Relaxed structures from a DFT study of Re on Si's site at the Lomer edge dislocation in Si (Fd-3m)

They can include metastable forms and reference structures, such as a clean host or a free molecule. Learned potentials proposed many of the starting structures, and made any amorphous part.

The defect in the dipole's cell (ReSi559, net moment 1 μB), relaxed in r2SCAN:
560
Lattice="19.118 -19.3038 -1.9265 19.1181 19.3038 1.9234 0 0 15.3992" pbc="T T T"
Si 19.2 -17.249 -0.001
Si 21.217 -15.866 -0.002
Si 17.392 -15.84 -0.001
Si 15.896 -11.678 0
Si 19.629 -11.739 -0.002
Si 23.47 -11.732 -0.002
Si 12.119 -11.574 -0.01
Si 25.449 -10.367 -0.002
Si 14.042 -10.304 -0.007
Si 17.784 -10.317 -0.001
Si 21.552 -10.344 -0.002
Si 8.273 -6.475 -0.002
Si 12.114 -6.474 -0.002
Si 15.825 -6.311 -0.002
Si 19.531 -6.193 -0.002
Si 23.398 -6.162 -0.004
Si 27.351 -6.031 -0.003
Si 31.274 -6.031 -0.003
Si 10.193 -5.24 -0.001
Si 6.49 -5.025 -0.001
Si 13.897 -5.025 -0.002
Si 17.577 -4.816 -0.002
Si 21.394 -4.804 -0.003
Si 25.289 -4.733 -0.004
Si 33.335 -4.734 -0.004
Si 29.312 -4.567 -0.003
Si 9.003 -1.247 -0.001
Si 11.384 -1.247 0
Si 5.411 -0.767 0
Si 14.975 -0.766 -0.001
Si 1.54 -0.71 0.001
Si 18.847 -0.71 -0.001
Si 22.723 -0.664 -0.001
Si 35.901 -0.664 -0.002
Si 26.669 -0.532 0.005
Si 31.956 -0.532 0.004
Si 18.85 -18.593 1.924
Si 17.58 -14.485 1.924
Si 21.396 -14.496 1.923
Si 19.532 -13.106 1.923
Si 23.397 -13.135 1.922
Si 15.828 -12.99 1.925
Si 10.194 -9.018 1.92
Si 14.046 -9.015 1.918
Si 17.784 -8.982 1.923
Si 21.552 -8.953 1.922
Si 25.449 -8.931 1.922
Si 29.312 -8.924 1.922
Si 8.263 -7.751 1.922
Si 12.124 -7.751 1.922
Si 15.89 -7.626 1.921
Si 19.627 -7.56 1.923
Si 23.47 -7.565 1.922
Si 27.375 -7.479 1.922
Si 10.193 -3.995 1.925
Si 6.583 -3.725 1.925
Si 13.804 -3.725 1.924
Si 17.387 -3.462 1.924
Si 21.215 -3.434 1.923
Si 25.162 -3.338 1.922
Si 33.463 -3.339 1.922
Si 29.313 -3.109 1.924
Si 8.505 -2.48 1.924
Si 11.882 -2.481 1.925
Si 4.987 -2.101 1.925
Si 15.4 -2.1 1.923
Si 19.196 -2.054 1.924
Si 23.055 -2.018 1.923
Si 35.569 -2.018 1.922
Si 27.06 -1.894 1.926
Si 31.565 -1.894 1.926
Si 7.939 1.894 1.924
Si 12.448 1.894 1.924
Si 3.939 2.021 1.925
Si 16.449 2.021 1.924
Si 20.306 2.055 1.924
Si 24.102 2.102 1.926
Si 34.523 2.102 1.924
Si 27.63 2.506 1.945
Si 30.994 2.505 1.945
Si 10.193 3.11 1.924
Si 6.045 3.343 1.924
Si 14.342 3.342 1.924
Si 18.289 3.438 1.924
Si 22.114 3.463 1.924
Si 25.696 3.727 1.928
Si 32.928 3.726 1.927
Si 29.312 4.029 1.934
Si 8.258 7.485 1.924
Si 12.13 7.485 1.924
Si 16.035 7.571 1.924
Si 19.877 7.564 1.924
Si 23.609 7.626 1.924
Si 27.388 7.729 1.914
Si 10.194 8.929 1.924
Si 14.056 8.936 1.924
Si 17.953 8.958 1.924
Si 21.721 8.987 1.924
Si 25.463 8.999 1.917
Si 29.312 9.004 1.919
Si 23.68 12.993 1.922
Si 16.109 13.141 1.923
Si 19.974 13.11 1.923
Si 18.111 14.5 1.923
Si 21.928 14.487 1.923
Si 19.199 -17.249 3.848
Si 21.216 -15.866 3.848
Si 17.39 -15.842 3.848
Si 15.895 -11.677 3.849
Si 19.629 -11.739 3.848
Si 23.47 -11.732 3.847
Si 12.128 -11.552 3.849
Si 25.449 -10.367 3.847
Si 10.194 -10.292 3.849
Si 14.051 -10.291 3.849
Si 17.785 -10.317 3.848
Si 21.552 -10.344 3.847
Si 8.274 -6.478 3.849
Si 12.114 -6.477 3.849
Si 15.822 -6.316 3.849
Si 19.53 -6.193 3.848
Si 23.396 -6.164 3.847
Si 27.35 -6.032 3.848
Si 31.275 -6.033 3.848
Si 10.193 -5.242 3.849
Si 6.492 -5.027 3.849
Si 13.896 -5.027 3.849
Si 17.574 -4.819 3.848
Si 21.394 -4.805 3.848
Si 25.288 -4.736 3.847
Si 33.336 -4.737 3.848
Si 29.312 -4.57 3.849
Si 9.003 -1.246 3.849
Si 11.384 -1.247 3.849
Si 5.411 -0.767 3.85
Si 14.975 -0.766 3.848
Si 1.54 -0.71 3.85
Si 18.847 -0.71 3.848
Si 22.721 -0.665 3.848
Si 35.904 -0.665 3.847
Si 26.665 -0.54 3.847
Si 31.96 -0.54 3.847
Si 7.546 0.543 3.849
Si 12.841 0.543 3.849
Si 3.604 0.667 3.85
Si 16.782 0.667 3.848
Si 20.656 0.711 3.848
Si 24.529 0.767 3.848
Si 34.096 0.768 3.847
Si 28.122 1.25 3.849
Si 30.502 1.249 3.849
Si 10.194 4.572 3.849
Si 6.17 4.741 3.849
Si 14.217 4.74 3.849
Si 18.11 4.808 3.849
Si 21.926 4.819 3.849
Si 33.018 5.029 3.85
Si 8.232 6.037 3.849
Si 12.155 6.036 3.849
Si 16.108 6.168 3.849
Si 19.974 6.197 3.849
Si 23.677 6.313 3.849
Si 31.233 6.475 3.85
Si 17.954 10.35 3.848
Si 21.722 10.322 3.848
Si 25.459 10.288 3.842
Si 14.057 10.372 3.849
Si 16.036 11.737 3.848
Si 19.877 11.743 3.848
Si 23.615 11.677 3.845
Si 12.13 11.824 3.849
Si 22.118 15.842 3.849
Si 18.291 15.869 3.848
Si 20.309 17.25 3.849
Si 25.606 5.029 3.85
Si 29.312 5.244 3.868
Si 27.391 6.474 3.851
Si 18.85 -18.593 5.773
Si 17.58 -14.484 5.772
Si 21.396 -14.496 5.772
Si 19.533 -13.106 5.772
Si 23.397 -13.135 5.772
Si 15.828 -12.99 5.773
Si 10.194 -9.018 5.777
Si 14.046 -9.016 5.779
Si 17.784 -8.982 5.773
Si 21.551 -8.953 5.772
Si 25.449 -8.932 5.772
Si 29.312 -8.924 5.772
Si 8.263 -7.751 5.776
Si 12.124 -7.751 5.775
Si 15.89 -7.627 5.776
Si 19.627 -7.56 5.773
Si 23.469 -7.567 5.772
Si 27.375 -7.481 5.772
Si 10.193 -3.995 5.773
Si 6.583 -3.725 5.774
Si 13.804 -3.725 5.773
Si 17.387 -3.461 5.772
Si 21.214 -3.435 5.773
Si 25.163 -3.338 5.772
Si 33.462 -3.339 5.772
Si 29.313 -3.107 5.772
Si 8.505 -2.48 5.773
Si 11.882 -2.481 5.774
Si 4.987 -2.101 5.774
Si 15.4 -2.1 5.773
Si 19.196 -2.054 5.773
Si 23.055 -2.019 5.773
Si 35.569 -2.019 5.772
Si 27.057 -1.891 5.772
Si 31.567 -1.891 5.772
Si 7.939 1.894 5.774
Si 12.448 1.894 5.774
Si 3.938 2.021 5.774
Si 16.449 2.021 5.773
Si 20.307 2.055 5.773
Si 24.104 2.101 5.773
Si 34.521 2.101 5.771
Si 27.623 2.48 5.772
Si 31.001 2.48 5.772
Si 10.193 3.11 5.774
Si 6.044 3.343 5.774
Si 14.342 3.342 5.774
Si 18.289 3.437 5.773
Si 22.116 3.461 5.773
Si 25.7 3.724 5.772
Si 32.923 3.724 5.772
Si 29.312 3.991 5.774
Si 8.257 7.485 5.774
Si 12.13 7.485 5.774
Si 16.036 7.571 5.774
Si 19.877 7.565 5.773
Si 23.61 7.626 5.773
Si 27.378 7.751 5.773
Si 10.194 8.929 5.774
Si 14.056 8.936 5.773
Si 17.953 8.958 5.773
Si 21.721 8.987 5.773
Si 25.454 9.012 5.773
Si 23.683 12.988 5.773
Si 16.11 13.139 5.774
Si 19.975 13.11 5.773
Si 18.112 14.499 5.773
Si 21.931 14.483 5.773
Si 19.2 -17.249 7.697
Si 21.217 -15.866 7.697
Si 17.392 -15.84 7.697
Si 15.896 -11.678 7.697
Si 19.629 -11.739 7.698
Si 23.47 -11.732 7.697
Si 12.119 -11.574 7.707
Si 25.449 -10.367 7.697
Si 14.043 -10.304 7.704
Si 17.785 -10.317 7.698
Si 21.552 -10.344 7.697
Si 8.273 -6.475 7.7
Si 12.114 -6.475 7.699
Si 15.825 -6.311 7.699
Si 19.53 -6.193 7.698
Si 23.396 -6.164 7.697
Si 27.35 -6.033 7.697
Si 31.275 -6.033 7.697
Si 10.193 -5.24 7.699
Si 6.491 -5.025 7.699
Si 13.897 -5.025 7.699
Si 17.577 -4.817 7.698
Si 21.394 -4.805 7.698
Si 25.288 -4.737 7.696
Si 33.337 -4.738 7.697
Si 29.312 -4.57 7.695
Si 9.003 -1.247 7.698
Si 11.384 -1.247 7.699
Si 5.411 -0.767 7.699
Si 14.975 -0.766 7.698
Si 1.541 -0.71 7.699
Si 18.847 -0.71 7.698
Si 22.721 -0.665 7.697
Si 35.904 -0.665 7.696
Si 26.665 -0.54 7.698
Si 31.96 -0.54 7.697
Si 7.546 0.543 7.699
Si 12.841 0.543 7.698
Si 3.604 0.667 7.699
Si 16.782 0.667 7.698
Si 20.656 0.711 7.697
Si 24.529 0.767 7.697
Si 34.096 0.768 7.696
Si 28.122 1.25 7.695
Si 30.502 1.249 7.695
Si 10.193 4.572 7.699
Si 6.17 4.741 7.699
Si 14.217 4.74 7.699
Si 18.11 4.808 7.698
Si 21.926 4.819 7.697
Si 25.606 5.028 7.695
Si 33.018 5.028 7.694
Si 29.312 5.244 7.682
Si 8.232 6.037 7.699
Si 12.155 6.036 7.699
Si 16.108 6.168 7.699
Si 19.974 6.197 7.698
Si 23.677 6.314 7.697
Si 27.392 6.474 7.695
Si 31.233 6.474 7.694
Si 17.954 10.349 7.698
Si 21.722 10.322 7.697
Si 25.459 10.288 7.703
Si 14.057 10.371 7.699
Si 16.037 11.736 7.699
Si 19.877 11.743 7.698
Si 23.615 11.677 7.7
Si 12.131 11.823 7.699
Si 22.118 15.841 7.698
Si 18.291 15.869 7.699
Si 20.31 17.25 7.697
Si 18.85 -18.591 9.623
Si 17.585 -14.485 9.622
Si 21.398 -14.496 9.622
Si 19.535 -13.106 9.622
Si 23.398 -13.135 9.622
Si 15.833 -12.989 9.621
Si 10.194 -9.018 9.625
Si 14.048 -9.013 9.624
Si 17.784 -8.983 9.623
Si 21.552 -8.953 9.623
Si 25.449 -8.931 9.622
Si 29.312 -8.924 9.622
Si 8.263 -7.751 9.624
Si 12.124 -7.75 9.624
Si 15.892 -7.625 9.623
Si 19.627 -7.561 9.623
Si 23.47 -7.566 9.623
Si 27.375 -7.48 9.622
Si 10.193 -3.994 9.624
Si 6.583 -3.724 9.624
Si 13.804 -3.724 9.623
Si 17.387 -3.461 9.623
Si 21.215 -3.435 9.623
Si 25.162 -3.339 9.622
Si 33.463 -3.34 9.622
Si 29.313 -3.11 9.62
Si 8.505 -2.479 9.623
Si 11.882 -2.48 9.624
Si 4.987 -2.1 9.624
Si 15.4 -2.099 9.623
Si 19.196 -2.053 9.623
Si 23.055 -2.018 9.622
Si 35.569 -2.018 9.621
Si 27.06 -1.895 9.618
Si 31.565 -1.895 9.618
Si 7.939 1.894 9.623
Si 12.448 1.894 9.623
Si 3.939 2.021 9.624
Si 16.449 2.021 9.623
Si 20.306 2.055 9.622
Si 24.102 2.102 9.62
Si 34.523 2.102 9.618
Si 27.63 2.505 9.599
Si 30.994 2.505 9.6
Si 10.193 3.11 9.623
Si 6.045 3.343 9.623
Si 14.342 3.342 9.624
Si 18.288 3.438 9.623
Si 22.114 3.463 9.623
Si 25.696 3.726 9.617
Si 32.928 3.726 9.617
Si 29.312 4.029 9.616
Si 8.258 7.485 9.624
Si 12.13 7.485 9.624
Si 16.035 7.571 9.624
Si 19.877 7.565 9.623
Si 23.609 7.626 9.621
Si 27.388 7.73 9.631
Si 10.194 8.929 9.624
Si 14.056 8.936 9.624
Si 17.953 8.958 9.624
Si 21.721 8.987 9.622
Si 25.463 8.999 9.628
Si 29.312 9.004 9.625
Si 23.681 12.992 9.623
Si 16.11 13.139 9.624
Si 19.975 13.11 9.623
Si 18.112 14.499 9.623
Si 21.928 14.486 9.623
Si 19.211 -17.25 11.548
Si 21.224 -15.866 11.547
Si 17.408 -15.84 11.548
Si 15.893 -11.679 11.548
Si 19.629 -11.739 11.547
Si 23.47 -11.732 11.547
Si 12.125 -11.564 11.549
Si 25.449 -10.367 11.547
Si 14.046 -10.297 11.548
Si 17.783 -10.319 11.548
Si 21.552 -10.344 11.547
Si 8.273 -6.475 11.549
Si 12.114 -6.475 11.548
Si 15.825 -6.312 11.548
Si 19.531 -6.193 11.548
Si 23.398 -6.162 11.548
Si 27.35 -6.031 11.547
Si 31.274 -6.031 11.547
Si 10.193 -5.24 11.549
Si 6.49 -5.025 11.549
Si 13.897 -5.025 11.548
Si 17.576 -4.817 11.548
Si 21.394 -4.804 11.548
Si 25.29 -4.733 11.549
Si 33.335 -4.734 11.549
Si 29.312 -4.567 11.548
Si 9.003 -1.246 11.548
Si 11.384 -1.246 11.549
Si 5.411 -0.767 11.549
Si 14.975 -0.766 11.548
Si 1.54 -0.71 11.549
Si 18.848 -0.71 11.547
Si 22.723 -0.664 11.547
Si 35.902 -0.664 11.546
Si 26.668 -0.534 11.539
Si 31.958 -0.534 11.539
Si 7.546 0.544 11.549
Si 12.84 0.544 11.548
Si 3.605 0.668 11.549
Si 16.782 0.668 11.548
Si 20.656 0.712 11.547
Si 24.528 0.774 11.546
Si 34.098 0.775 11.545
Si 28.124 1.267 11.512
Si 30.501 1.267 11.513
Si 10.194 4.572 11.549
Si 6.171 4.741 11.548
Si 14.216 4.74 11.549
Si 18.108 4.808 11.548
Si 21.921 4.819 11.547
Si 25.599 5.032 11.535
Si 33.024 5.031 11.535
Si 8.232 6.037 11.549
Si 12.155 6.036 11.549
Si 16.107 6.168 11.548
Si 19.971 6.197 11.548
Si 23.672 6.315 11.545
Si 17.954 10.349 11.549
Si 21.722 10.321 11.548
Si 25.457 10.29 11.548
Si 14.057 10.372 11.549
Si 16.036 11.737 11.549
Si 19.877 11.743 11.549
Si 23.614 11.679 11.547
Si 12.13 11.824 11.549
Si 22.118 15.842 11.548
Si 18.291 15.869 11.548
Si 20.309 17.25 11.548
Si 29.313 5.185 11.609
Si 27.401 6.451 11.563
Si 31.223 6.451 11.562
Si 18.85 -18.592 13.473
Si 17.585 -14.485 13.473
Si 21.398 -14.496 13.472
Si 19.535 -13.106 13.473
Si 23.398 -13.134 13.472
Si 15.833 -12.99 13.475
Si 10.194 -9.017 13.471
Si 14.048 -9.013 13.473
Si 17.783 -8.983 13.473
Si 21.552 -8.953 13.472
Si 25.449 -8.931 13.472
Si 29.312 -8.924 13.472
Si 8.263 -7.751 13.473
Si 12.124 -7.75 13.473
Si 15.892 -7.625 13.474
Si 19.627 -7.561 13.472
Si 23.47 -7.566 13.472
Si 27.376 -7.479 13.472
Si 10.193 -3.994 13.473
Si 6.583 -3.724 13.474
Si 13.805 -3.724 13.473
Si 17.388 -3.46 13.472
Si 21.216 -3.433 13.472
Si 25.167 -3.33 13.472
Si 33.458 -3.331 13.472
Si 29.313 -3.102 13.472
Si 8.505 -2.479 13.473
Si 11.882 -2.48 13.474
Si 4.986 -2.1 13.474
Si 15.4 -2.099 13.473
Si 19.197 -2.052 13.473
Si 23.056 -2.016 13.472
Si 35.568 -2.016 13.471
Si 27.063 -1.877 13.472
Si 31.562 -1.878 13.472
Si 7.941 1.894 13.474
Si 12.446 1.893 13.473
Si 3.944 2.02 13.474
Si 16.444 2.021 13.473
Si 20.295 2.053 13.473
Si 24.081 2.101 13.472
Si 34.544 2.101 13.471
Si 27.474 2.379 13.469
Si 31.145 2.381 13.47
Si 10.193 3.11 13.473
Si 6.047 3.343 13.473
Si 14.339 3.342 13.474
Si 18.282 3.437 13.473
Si 22.098 3.463 13.473
Si 25.648 3.757 13.471
Re 29.309 3.761 13.475
Si 32.974 3.756 13.471
Si 8.258 7.485 13.473
Si 12.13 7.485 13.473
Si 16.035 7.571 13.474
Si 19.877 7.564 13.473
Si 23.612 7.625 13.472
Si 27.381 7.74 13.472
Si 10.194 8.929 13.474
Si 14.056 8.936 13.473
Si 17.953 8.958 13.474
Si 21.722 8.985 13.473
Si 25.46 9.006 13.473
Si 29.312 9.004 13.472
Si 23.681 12.991 13.473
Si 16.109 13.141 13.475
Si 19.975 13.11 13.473
Si 18.111 14.5 13.474
Si 21.929 14.486 13.473
Si 29.312 5.184 15.341
Si 7.546 0.543 15.399
Si 12.84 0.543 15.398
Si 3.605 0.667 15.399
Si 16.782 0.668 15.398
Si 20.655 0.712 15.398
Si 24.528 0.774 15.399
Si 34.097 0.775 15.397
Si 28.124 1.272 15.429
Si 30.5 1.271 15.429
Si 10.194 4.572 15.398
Si 6.171 4.741 15.398
Si 14.216 4.74 15.399
Si 18.108 4.808 15.398
Si 21.922 4.818 15.398
Si 25.6 5.032 15.408
Si 33.024 5.031 15.407
Si 8.232 6.037 15.398
Si 12.155 6.036 15.398
Si 16.107 6.168 15.399
Si 19.971 6.197 15.398
Si 23.672 6.314 15.399
Si 27.401 6.451 15.382
Si 31.223 6.451 15.382
Si 17.954 10.349 15.398
Si 21.722 10.321 15.397
Si 25.457 10.29 15.397
Si 14.057 10.372 15.398
Si 16.036 11.737 15.398
Si 19.878 11.743 15.398
Si 23.614 11.679 15.398
Si 12.13 11.824 15.398
Si 22.117 15.843 15.398
Si 18.29 15.871 15.398
Si 20.308 17.251 15.398
